Computed values

* beta-Ga2O3 in C2/m, Zn on Ga's site next to Zn on Ga's site, charge -1, spin 1/2, on the Ga site with 4 O at a mean 1.84 Å and the Ga site with 4 O at a mean 1.84 Å, about Cs symmetry, nucleus: O with 1 Ga at 1.97 Å and 2 Zn at 1.99 Å, with the most spin: HSE net p spin on the atom (in its PAW sphere) 0.679 electrons
* monoclinic ZrO2, Al_Zr-N_O pair, charge +1, spin 1/2, on the O site with 3 Zr at a mean 2.09 Å, about C1 symmetry, nucleus: O with 3 Zr at 2.03 to 2.19 Å, 2.84 Å from the atom with the most spin: HSE (remark: this charge is never the stable one) net p spin on the atom (in its PAW sphere) 0.014 electrons
* HfSiO4 in I41/amd, Y on Hf's site, charge 0, spin 1/2, about C1 symmetry, nucleus: O with 1 Si at 1.66 Å and 2 Hf at 2.11 to 2.82 Å, with the most spin: HSE (remark: the defect's images may have set the spin's place) net p spin on the atom (in its PAW sphere) 0.477 electrons
* alpha-quartz SiO2 in P3221, S on O's site next to S on O's site, charge +1, spin 1/2, about C2 symmetry, nucleus: O with 2 Si at 1.60 to 1.62 Å, 2.89 Å from the atom with the most spin, mean of 2 alike: HSE net p spin on the atom (in its PAW sphere) 0.016 electrons
* wurtzite AlN in P63mc, Au on Al's site, charge 0, spin 1, about C1 symmetry, nucleus: N with 3 Al at 1.83 to 1.88 Å and 1 Au at 2.12 Å, 2.12 Å from the atom with the most spin: HSE net p spin on the atom (in its PAW sphere) 0.140 electrons
* corundum (Al2O3), Mg_Al-Y_Al pair, charge +1, spin 1, about C1 symmetry, nucleus: O with 2 Al at 1.91 to 1.93 Å, 1 Mg at 2.00 Å, 1 Y at 2.12 Å and 1 O at 2.16 Å, 2.62 Å from the atom with the most spin: HSE net p spin on the atom (in its PAW sphere) 0.274 electrons
* m-HfO2, In_Hf-Zr_Hf pair, charge 0, spin 1/2, about C1 symmetry, nucleus: O with 2 Hf at 2.03 to 2.08 Å and 1 In at 2.09 Å, 2.72 Å from the atom with the most spin: HSE net p spin on the atom (in its PAW sphere) 0.027 electrons
* wurtzite GaN in P63mc, Mn on Ga's site next to a vacancy of N, charge +1, spin 2, about Cs symmetry, nucleus: N with 1 Mn at 1.93 Å and 3 Ga at 1.98 Å, 1.93 Å from the atom with the most spin: HSE net p spin on the atom (in its PAW sphere) -0.082 electrons
* BN in F-43m, Si on B's site next to a vacancy of N, charge 0, spin 1, about C3v symmetry, nucleus: N with 3 B at 1.55 to 1.57 Å and 1 Si at 1.85 Å, 1.85 Å from the atom with the most spin, mean of 3 alike: HSE net p spin on the atom (in its PAW sphere) 0.023 electrons
* rutile TiO2, Ni_Ti, charge +1, spin 1/2, about C1 symmetry, nucleus: O with 1 Ni at 1.85 Å and 2 Ti at 2.19 to 2.24 Å, with the most spin: HSE (remark: this charge is never the stable one; the ground state is unsure) net p spin on the atom (in its PAW sphere) 0.740 electrons
* cubic MgO in Fm-3m, No. 225, Sc_Mg-Va_Mg pair, charge 0, spin 1/2, about Cs symmetry, nucleus: O with 6 Mg at 2.08 to 2.14 Å, 2.94 Å from the atom with the most spin, mean of 2 alike: HSE (remark: HSE06, which gave the structure, may spread the hole too far) net p spin on the atom (in its PAW sphere) 0.025 electrons
* HfZrO4 in Pc, No. 7, Al_Hf-La_Hf pair, polar orthorhombic phase, Hf and Zr in alternate (001) planes, charge -1, spin 1/2, about C1 symmetry, nucleus: O with 2 Hf at 2.05 to 2.13 Å and 1 Zr at 2.17 Å, 4.86 Å from the atom with the most spin: HSE (remark: this charge is never the stable one) net p spin on the atom (in its PAW sphere) 0.016 electrons